First-principles data

Within r2SCAN, VCr2Ir3 (Cmmm) is found to have a permittivity at 633 nm (ε1) of 5.9 and a permittivity at 633 nm (ε2) of 43. Within r2SCAN, MoNiPdPt (P4mm) is found to have a permittivity at 633 nm (ε1) of -8.7 and a permittivity at 633 nm (ε2) of 28. Within r2SCAN, CaPd2AsP (I4mm) is found to have a permittivity at 633 nm (ε1) of 1.4 and a permittivity at 633 nm (ε2) of 16. Within r2SCAN, Rh14CuZn (P4/mmm) is found to have a permittivity at 633 nm (ε1) of -34 and a permittivity at 633 nm (ε2) of 29. PdGe4 (P4/nbm) was studied in r2SCAN+rVV10, where its permittivity at 633 nm (ε1) equals -12 and its permittivity at 633 nm (ε2) equals 31. Mg5IrAu (P4/mmm) was studied in r2SCAN, where its permittivity at 633 nm (ε1) equals -12 and its permittivity at 633 nm (ε2) equals 14. CaCd2 (Imma) was studied in r2SCAN, where its permittivity at 633 nm (ε1) equals -12 and its permittivity at 633 nm (ε2) equals 13. CaAgIn2 (Cmcm) was studied in r2SCAN, where its permittivity at 633 nm (ε1) equals -1.4 and its permittivity at 633 nm (ε2) equals 22. Within r2SCAN, MnZnGa2 (P4/mmm) is found to have a permittivity at 633 nm (ε1) of -5.1 and a permittivity at 633 nm (ε2) of 33. Within r2SCAN, Rh2AuBe3 (P4/mmm) is found to have a permittivity at 633 nm (ε1) of -1.7 and a permittivity at 633 nm (ε2) of 18. Within r2SCAN, CeCo2P2 (I4/mmm) is found to have a permittivity at 633 nm (ε1) of 6.3 and a permittivity at 633 nm (ε2) of 25. Within r2SCAN, Zr2CoCuGe2 (P3m1) is found to have a permittivity at 633 nm (ε1) of 15 and a permittivity at 633 nm (ε2) of 26. Within r2SCAN, ZrAu4Zn3 (R-3m) is found to have a permittivity at 633 nm (ε1) of -7.4 and a permittivity at 633 nm (ε2) of 14. Cs2RbCdF6 (Fm-3m) was studied in r2SCAN, where its permittivity at 633 nm (ε1) equals 3.1 and its permittivity at 633 nm (ε2) equals 0.28. TiAsTe (Immm) was studied in r2SCAN, where its permittivity at 633 nm (ε1) equals 8.6 and its permittivity at 633 nm (ε2) equals 20. CaRh6Ge4 (P-6m2) was studied in r2SCAN, where its permittivity at 633 nm (ε1) equals 0.60 and its permittivity at 633 nm (ε2) equals 22. MgAg4Zn8 (Pmm2) was studied in r2SCAN, where its permittivity at 633 nm (ε1) equals -14 and its permittivity at 633 nm (ε2) equals 14. Within r2SCAN, Ni5PtZn6 (Cmmm) is found to have a permittivity at 633 nm (ε1) of -7.0 and a permittivity at 633 nm (ε2) of 16. Within r2SCAN, HfAl8 (I4/mmm) is found to have a permittivity at 633 nm (ε1) of -24 and a permittivity at 633 nm (ε2) of 37. Within r2SCAN, MoAlSi (P3212) is found to have a permittivity at 633 nm (ε1) of 13 and a permittivity at 633 nm (ε2) of 13. CoPTe (Pmn21) was studied in r2SCAN, where its permittivity at 633 nm (ε1) equals 22 and its permittivity at 633 nm (ε2) equals 22. Sr2LaPt9 (R-3m) was studied in r2SCAN, where its permittivity at 633 nm (ε1) equals -7.8 and its permittivity at 633 nm (ε2) equals 23. SrNi5Sn2 (Immm) was studied in r2SCAN, where its permittivity at 633 nm (ε1) equals -6.6 and its permittivity at 633 nm (ε2) equals 13. ScHf2P2 (P4/mbm) was studied in r2SCAN, where its permittivity at 633 nm (ε1) equals 4.7 and its permittivity at 633 nm (ε2) equals 19. L21 LaAg2In was studied in r2SCAN, where its permittivity at 633 nm (ε1) equals -10 and its permittivity at 633 nm (ε2) equals 13. Within r2SCAN, Pa3B2C4 (Immm) is found to have a permittivity at 633 nm (ε1) of 7.8 and a permittivity at 633 nm (ε2) of 18. Ba2InSn2 (C2/m) was studied in r2SCAN, where its permittivity at 633 nm (ε1) equals 10 and its permittivity at 633 nm (ε2) equals 20. Within r2SCAN, ZrCu3 (Pmmn) is found to have a permittivity at 633 nm (ε1) of 3.4 and a permittivity at 633 nm (ε2) of 17. Within r2SCAN, Hf2TiIrAu2Al3 (Amm2) is found to have a permittivity at 633 nm (ε1) of 1.4 and a permittivity at 633 nm (ε2) of 22. Within r2SCAN, Cu2Si (Immm) is found to have a permittivity at 633 nm (ε1) of -11 and a permittivity at 633 nm (ε2) of 14. Pt6ZnBi (P4/mmm) was studied in r2SCAN, where its permittivity at 633 nm (ε1) equals 5.6 and its permittivity at 633 nm (ε2) equals 41. TmOs2Si2 (I4/mmm) was studied in r2SCAN, where its permittivity at 633 nm (ε1) equals -0.54 and its permittivity at 633 nm (ε2) equals 7.4.